DFT results

Formula	Space group	System	Theory	Remark	Result
alpha-Al2O3	R-3c	Sc on Al's site, net spin 1 μB at charge +1 and 0 μB at charge 0	HISS	from an extrapolated curve; such values missed their lab check	energy released on relaxing charge state +1 from the equilibrium geometry of charge state 0 to its own 1.69 eV; electron–phonon coupling strength (Huang–Rhys factor) in charge state +1, from the geometry of charge state 0 28
F-modified Al(100) (6.3 F nm⁻² added to the bare surface)	-	recoil ejection of F from the surface, primary knock-on atom F in the topmost position, 1 F–Al bond to the slab, directed along the normal toward vacuum, 1.27 nm² cell, 0 K	r2SCAN molecular dynamics	this method missed its lab check on differences between elements' cohesive energies	min. recoil energy required for ejection 8.03 eV; ratio of the recoil energy threshold to the removal energy with atoms held fixed 1.12
[Cu(C5H10NO2S)(H2O)3]⁺ + e⁻ ⇌ [Cu(C5H10NO2S)(H2O)2] + H2O couple in water	-	ligand, in any protonation state: L-methioninate	ωB97M-V/SMD//B3LYP-D4 with no outer waters and a literature proton hydration energy	this method missed its lab check; the method's mean absolute error on like measurements is 0.49 V	E° vs SHE 0.30 V
Ga diffusion along the Σ11 [1-10] symmetric tilt boundary with a (113) boundary plane in fcc Ir	-	-	RPBE	the same calculation in r2SCAN missed its lab check	migration barrier of the Ga_Ir–V_Ir complex in the [1-10] direction 1.39 eV; migration barrier of the Ga_Ir–V_Ir complex in the [33-2] direction 2.45 eV